DFT (LDA) run on Ag2CdI4 (silver tetraiodocadmate) [P-42m] finished: cell volume per atom = 34.2 Å³/atom
DFT-PBEsol run on CoPdNi2N [P4/mmm] (remark: not the ground state) finished: elastic constant C33 = 384.0 GPa, elastic constant C44 = 75.93 GPa, highest zone-center phonon frequency of the computed cell = 679.5 cm⁻¹, max. atomic spin moment ms = 1.361 μ_B, Voigt-Reuss-Hill Poisson ratio ν_VRH = 0.358, longitudinal acoustic velocity (polycrystalline average) = 6.019 km/s
r²SCAN+SOC run on Nb6C2ON3 [Cm], biaxially strained by +2.4% in the (001) plane finished: cell volume per atom = 12.1 Å³/atom
DFT-r2SCAN run on ordered Sc2Si1.5Ge0.5O7 [Pm] finished: density = 3.708 g cm⁻³, mean nearest-neighbour distance = 1.713 angstrom, unit-cell edge length a = 4.954 angstrom, lattice parameter b = 7.604 angstrom, unit-cell parameter c = 7.089 angstrom, interaxial angle β in the conventional cell = 109.9 °
HISS run on AcF2I [P-3m1], -0.8% [1-100] uniaxial strain finished: calculated bandgap energy = 5.78 eV
AM05 run on PtRhB2 [I-4m2], at a pressure of 4.5 GPa finished: electronic density of states near the Fermi level (within about 0.2 eV) = 0.485 states/eV per atom, Fermi-surface average of vF = 4.726 10⁵ m/s
DFT-PBEsol run on double perovskite CaHe2ZrF6 (remark: without LO-TO splitting) finished: highest phonon wavenumber at q = 0 (without LO–TO splitting) = 618 cm⁻¹
SG4 run on Ge5SiC2 [R3m] finished: electronic density of states near the Fermi level (within about 0.2 eV) = 0.143 states/eV per atom
DFT-HSE06 run on AuPO4 (gold(III) phosphate) [I-4] (remark: doubtful) finished: reciprocal of the direction-averaged inverse hole effective mass = 2.687 m₀
SCAN run on Pt2AuCu3 [P4/mmm] (remark: doubtful: the average over energy may be far from the value at the Fermi level itself, and can even change the other way) finished: electronic density of states near the Fermi level (within about 0.2 eV) = 0.383 states/eV per atom
PET-OMat-S (machine-learned potential) run on La2RuPtSi6 [Amm2] finished: heat of formation = -0.79 eV per atom
DFT-PBEsol run on Cs2MnF5 [P4/mmm] finished: net magnetization = 0.00 μB per atom
DFT (LDA) run on Na2YSbSe4 [P2/m] finished: heat of formation = -1.19 eV per atom
SevenNet-0 (machine-learned potential) run on Mo3Si4C7 [R3m] finished: elastic constant C11 = 261.6 GPa, elastic constant C12 = 146.2 GPa, elastic constant C13 = 171.9 GPa, elastic constant C33 = 380.5 GPa, elastic constant C44 = -23.47 GPa
SCAN+rVV10 run on YTi2N3 [P-3m1] finished: cell volume per atom = 10.9 Å³/atom
DFT-HSE06 run on Ca2AgAu3In2 [P-4m2] finished: calculated bandgap energy = 0.00 eV